Simulation summary

Q: What does RPBE give for Mn substituting for Si at the coincidence interface of C54 TiSi2(001) with Ta-terminated WC-type TaN(0001) (one solute atom per 1.38 nm², matched at 7:19 surface cells, rotated by 4.2°, TaN strained by -1.2% and -1.8%, with a the shortest axis and c the longest) (remark: the same calculation in r2SCAN missed its lab check; an idealized interface, with no sites tried inside the TaN; may depend strongly on the coverage; the conductor would break within itself first)?
A: The Rice-Wang change in work of separation per solute atom, solute on the TaN fracture surface (negative if embrittling) is 1.00 eV.

Task: estimate the r²SCAN+rVV10 result for a wurtzite Zn0.67Mg0.33O(0001) film sandwiched between two Pd(111) electrodes under short-circuit boundary conditions (8 cation planes thick, ordered alloy with zigzag chains of the rarer cation, fcc Pd strained to fit the film, abrupt single-domain model) (remark: this method missed its lab check; sensitive to spin; includes any change in the interface's bonding).
Answer: Φ_n(P away from electrode) − Φ_n(P toward electrode) -0.15 eV and effective screening length of the electrodes -0.008 angstrom

Q: What does rev-vdW-DF2 give for Zr(CH3)I3* → ZrI3* + CH3* on D0₂₃ ZrAl3(110) (Al-terminated)?
A: The d_TS(Zr-C), breaking bond is 3.89 angstrom, the magnitude of the imaginary frequency at the transition state in the rigid-slab approximation is 8 cm^-1, the net Bader charge of the adsorbate at the transition state is -1.26 e and the ZPVE correction to the forward barrier height is -0.01 eV.

Task: estimate the r²SCAN ΔSCF on r²SCAN+rVV10 geometries result for a surface O atom (bonded to H and Si, and to Hf of the adsorbate; level with the adsorbate-free surface's top heavy atom) beside the adsorbed product of the step O-HfCl3* + AcOH → O-HfCl2(OAc)* + HCl (earlier: HfCl4 binds at O-H and loses Cl as HCl) on α-cristobalite SiO2(101) with 4.9 single silanols per nm² (coverage 0.61 per nm²) (remark: its lab check passed, but had no case like this; the product may have lower forms).
Answer: E_B(O 1s) (adsorbate-free surface E_vac = 0, calibrated to one experimental line) 539.53 eV, O 1s binding energy shift relative to the substrate peak 1.56 eV, initial-state O 1s chemical shift referenced to the substrate signal 1.38 eV and final-state (screening) contribution to the O 1s binding energy shift from the substrate line 0.18 eV

Q: What does rev-vdW-DF2 give for a single Pd_Ti substitution 0.2 Å below the (100) surface of TiN (remark: this method missed its lab check on pure metals)?
A: The E_sub (Pd replacing Ti, solid Pd and Ti as references) is 4.78 eV and the seg. energy (ref. like site at depth 4.2 Å, negative favors this site) is -1.52 eV.

Task: estimate the harmonic transition-state theory on RPBE//rev-vdW-DF2 result for N2H4* → NH2NH* + H* on Ru(0001) precovered with 2.0 CH2CHCHCH2/nm² (1.02 nm² cell).
Answer: log10(k_f/s⁻¹) at 200 °C 7.0, log10(k_f/s⁻¹) at 300 °C 8.1, log10(k_f/s⁻¹) at 400 °C 8.9 and log10(k_rev/s⁻¹) at 300 °C, per site at unit coverages 2.2

Q: What does r²SCAN ΔSCF give for a Ga atom (neighbours O at 1.80, 1.81, 1.89 and 1.90 Å; nearest metal Ga at 3.02 Å; 3.24 Å from the defect) at interstitial H (charge +1; as a hydroxyl; nearest metals Ga at 2.6 Å, In at 2.7 Å, In at 2.7 Å, Zn at 3.2 Å and Ga at 3.2 Å) in amorphous InGaZnO_x (In/Ga/Zn molar ratio 2/3/1) (remark: not checked against measurements; a learned potential made the glass; includes a lasting rearrangement of the glass; without the cell's charged background, about 0.2 eV higher per unit of positive charge)?
A: The Ga 2p core-level binding energy shift relative to the Ga average in the defect-free film is 0.66 eV.

Task: estimate the RPBE//r²SCAN+rVV10 result for the surface obtained by adsorbing 3.1 HBr per nm² on the bare (111) face of bixbyite-structured Y2O3 (1.94 nm² cell) (remark: a rebuilt layer, which a real surface needn't reach).
Answer: vacuum-level shift ΔE_vac from the unmodified surface, with the slab-interior potential as reference 0.47 eV

Q: What does r²SCAN on HSE06 geometries give for N on O's site next to a vacancy of Al in theta-Al2O3 [C2/m] (charge -1, spin 1/2, on the Al site with 4 O at a mean 1.77 Å and the O site with 3 Al at a mean 1.79 Å, about C1 symmetry, nucleus: N with 1 O at 1.35 Å and 2 Al at 1.89 to 2.02 Å, part of the defect and with the most spin) (remark: this charge is never the stable one)?
A: The ¹⁴N nuclear quadrupole coupling constant is -5.91 MHz and the net unpaired spin inside the atomic Voronoi polyhedron is 0.585 electrons.

Q: What does B2GP-PLYP-D3(BJ)//ωB97X-D3(BJ) give for the gas-phase dissociative ionization e⁻ + AsMe2(NEtMe) → AsMe2 + NEtMe⁺ (rearranged) + 2 e⁻ (remark: not checked against measurements)?
A: The minimum energy thermochemically required for the reaction at 0 K is 7.58 eV.

Task: estimate the rev-vdW-DF2 on r²SCAN+rVV10 geometries result for the reaction Ge-S + NH3 → Ge-NH2 + H-S of one molecule with one Ge-S bond in GeS2 in non-crystalline form (at the bond with the lowest transition state found) (remark: barely checked against measurements; a learned potential made the glass; probably about 0.2 eV too low, to judge by coupled cluster on molecules; the attacked bond doesn't fully break).
Answer: transition-state energy above the molecule's lowest state beside the bond 1.55 eV

Q: What does r²SCAN give for a free-standing 1.2 nm thick (10-10) film of Al3Ir [P63/mmc] (10 atomic layers, both faces Al-terminated, 300 K, current along [0001]) (remark: not checked against measurements; partly reconstructed from the ideal cut)?
A: The ballistic-limit G/W is 2.32 G₀/nm, the ballistic conductance per unit cross-sectional area is 0.150 ×10¹⁵ S/m², the bulk-normalized ballistic conductance per area is 0.450 and the electrical conductivity normalized to the bulk value for the same constant relaxation time is 0.283.

Q: What does DD-PBE0 on HSE06 geometries give for Cu_Zn-v_O in wurtzite ZnO [P63mc] (charge 0, spin 1/2, about Cs symmetry, nucleus: O with 1 Cu at 1.91 Å and 3 Zn at 2.00 Å, 1.91 Å from the atom with the most spin) (remark: this charge is never the stable one)?
A: The ¹⁷O hyperfine coupling (A_xx + A_yy + A_zz)/3 is -42.2 MHz, the A_dip(¹⁷O) (A∥ = A_iso + 2A_dip) is -19.9 MHz, the ¹⁷O quadrupole coupling constant is -2.44 MHz and the net unpaired spin inside the atomic Voronoi polyhedron is 0.115 electrons.

Q: What does HSE06 on r²SCAN geometries give for an O atom (neighbours Ga at 1.88 Å (which has 4 O), Ga at 1.97 Å (2 O), In at 2.12 Å (5 O), Zn at 2.31 Å (4 O); 2.64 Å from the defect) at an O vacancy holding one H (charge 0; as H on metal; the missing O was bonded to 1 In, 1 Ga and 1 Zn; nearest metals Ga at 2.1 Å, Zn at 2.2 Å, In at 2.5 Å, Zn at 3.0 Å and Zn at 3.5 Å) in amorphous InGaZnO_x (In/Ga/Zn molar ratio 4/2/3) (remark: a learned potential made the glass; it may ionize in a larger cell; this form is never the stable one in HSE06)?
A: The s-projected atomic spin population (PAW sphere) is 0.004 electrons and the p-projected spin density integrated over the atomic PAW sphere is 0.044 electrons.

Q: What does r²SCAN give for a Ni_Cd center in sphalerite-type CdTe (net spin 2 μB at charge 0 and 1 μB at charge -1) (remark: such values missed their lab check)?
A: The emission FWHM at 0 K for hole capture in charge state -1 is 0.10 eV.

Task: estimate the rev-vdW-DF2 result for RhF6(ads) → RhF5(ads) + F(ads) on Si-terminated RhSi(011), MnP structure with axes b < a < c, at an I precoverage of 7.6 nm⁻² (1.58 nm² cell) (remark: the layer rearranges into a higher form than its reference, and a lower one may exist).
Answer: d_TS(Rh-F), breaking bond 2.82 angstrom, magnitude of the imaginary frequency at the transition state in the rigid-slab approximation 19 cm^-1, net Bader charge of the adsorbate at the transition state -2.40 e and ZPVE correction to the forward barrier height -0.01 eV